DFT results

Nb3TaSe8 (No. 6) was studied in r2SCAN+rVV10, where its density of states effective mass of holes equals 6.4 m₀, its Nv at room temperature equals 4.1e+20 cm^-3 and its VB1–VB2 splitting in the spin channel of the VBM equals 0.01 eV. Within r2SCAN+rVV10, Hg2AsBr (No. 51) is found to have a density of states effective mass of holes of 1.0 m₀, a Nv at room temperature of 2.6e+19 cm^-3 and a splitting of the top two valence bands of 0.06 eV. Cd2P2Se6 (No. 12) was studied in r2SCAN+rVV10, where its density of states effective mass of holes equals 1.6 m₀, its Nv at room temperature equals 5e+19 cm^-3 and its splitting of the top two valence bands equals 0.27 eV. Within r2SCAN+rVV10, KH2SI (No. 51) is found to have a density of states effective mass of holes of 3.7 m₀, a Nv at room temperature of 1.8e+20 cm^-3 and a splitting of the top two valence bands of 0.00 eV.